Computed values

| Crystal | Space group | Case | Functional | Remark | Result |
|---|---|---|---|---|---|
| BaAuZnIn | R3m | Ge substituting for In, 1 in 8 | PET-OMat-S (machine-learned potential) | - | substitution energy 0.11 eV |
| magnesium mercury zinc telluride Mg$_3$HgZn$_4$Te$_8$ | P3m1 | neutral zinc-site vacancy (V$_{\mathrm{Zn}}$) (site 1 of 4), supercell size: 48 atoms | HISS | doubtful: the moment doesn't fit the electron count, so bands are partly filled on this k-mesh | calculated widest band gap in the vicinity of the Fermi level 1.606 eV; calculated energy of the lowest unoccupied state relative to the highest occupied state 0.000 eV; net spin magnetization integrated over the cell 1 μB; max. atomic spin moment m$_s$ 0.300 μB |
| SrSbS$_2$I(010) surface | P2$_1$/m | 13.1 Å thick | HSE | doubtful: it includes the strain energy of another functional's geometry | surface energy γ 0.21 J m-2 |
| Ti-Ta-Mo-Co compound Ti$_2$TaMoCo$_8$ | Pmm2 | zirconium at the titanium position (Zr$_{\mathrm{Ti}}$) (next to 12 Co, 2 Ta and 2 Ti), substitution level 1/4 | PBEsol+DMFT | - | highest long-lived on-site d-electron moment in the paramagnetic (PM) phase 0.268 μB; largest instantaneous d-shell moment m$_{inst}$ 1.798 μB |
| PtN$_2$O$_2$ | R$\bar{3}$m | - | HSE | - | calculated widest band gap in the vicinity of the Fermi level 3.352 eV; calculated energy of the lowest unoccupied state relative to the highest occupied state 3.352 eV |
| chalcopyrite BeGeAs$_2$ | - | selenium at the arsenic position (Se$_{\mathrm{As}}$), substitution level 1/20 | PET-MAD-S 1.6 (machine-learned potential) | - | substitution energy 0.04 eV |
| Ca$_3$HfTi$_2$Ir$_3$Ga$_3$ | Imm2 | - | r²SCAN | - | formation energy per atom -0.50 eV atom⁻¹ |
| rubidium calcium chloride(100) surface | P4/mbm | 11.0 Å thick | HSE | - | calculated bandgap energy 6.10 eV |
| lithium gallium manganese oxide LiGaMn$_2$O$_6$ | R3 | nitrogen at the oxygen position (N$_{\mathrm{O}}$) (site 1 of 2), 16.7% N doping | r²SCAN | doubtful | a 4.930 Å; cell length c 13.13 Å; average bond length at the dopant site (4 nearest neighbors) 2.031 Å; relative change in mean atomic volume 1.277 % |
| Hf$_3$NbC$_2$Si$_2$ | P3m1 | - | TM | - | density of states within about 0.2 eV of the Fermi energy 0.461 states/eV per atom |
| Ba$_2$CN$_2$Br$_2$ | C2/m | - | GGA-PBEsol | without LO-TO splitting | top zone-centre optical mode 1987 cm-1 |
| PdN$_2$O$_6$ | - | isolated sheet | r²SCAN | - | ionization potential (IP) 7.28 eV |
| cesium borohydride | F$\bar{4}$3m | - | HISS | - | calculated bandgap energy 7.49 eV |
| Mg-In-Al compound MgInAl | I4mm | neutral antisite magnesium on the aluminum sublattice (Mg$_{\mathrm{Al}}$), 27-atom supercell, elemental reference states | rev-vdW-DF2 | doubtful: it includes the strain energy of another functional's geometry | formation energy -0.27 eV |
| calcium oxide | - | palladium at the calcium position (Pd$_{\mathrm{Ca}}$), substitution level 1/16 | rev-vdW-DF2 | - | net spin magnetization integrated over the cell 1.999 μB; max. atomic spin moment m$_s$ 1.164 μB |
| Ti$_2$V$_2$SiC$_2$ | C2/m | - | GGA-PBEsol | - | density of states within about 0.4 eV of the Fermi energy 0.627 states/eV per atom |
| CeMnSi | P4/nmm | - | GGA-PBEsol | - | density of states within about 0.4 eV of the Fermi energy 1.982 states/eV per atom |
| ordered InTe$_{0.5}$S$_{0.5}$ | Ima2 | - | rSCAN | - | calculated bandgap energy 0.16 eV |
| scandium titanium boride Sc$_2$TiB$_6$ | P$\bar{3}$1m | hafnium at the scandium position (Hf$_{\mathrm{Sc}}$), substitution level 1/12 | HSE | - | substitution energy -0.62 eV |
| strontium calcium aluminum oxide SrCaAl$_4$O$_8$ | Imm2 | neutral oxygen-site vacancy (V$_{\mathrm{O}}$) (site 2 of 3), 42-atom supercell, elemental reference states | GGA-PBEsol | - | formation energy 5.86 eV |
| V2S3 | R-3c | (11-20) surface, 8.4 Å film | HISS | - | magnetic moment 0.80 μ_B/atom |
| CdGa$_2$SiO$_6$ | P$\bar{3}$m1 | neutral cadmium-site vacancy (V$_{\mathrm{Cd}}$), 40-atom supercell, elemental reference states | r²SCAN | - | formation energy 4.58 eV |
| AgZn4 | I4/mmm | neutral Ag vacancy, 25-atom cell | HISS | - | density of states within about 0.4 eV of the Fermi energy 0.225 states/eV per atom |
| Ga$_6$Al$_2$N$_5$As$_3$ | P1 | neutral aluminum-site vacancy (V$_{\mathrm{Al}}$) (next to 2 N), 32-atom supercell, elemental reference states | r2SCAN+SOC | doubtful: it includes the strain energy of another functional's geometry | formation energy 2.62 eV |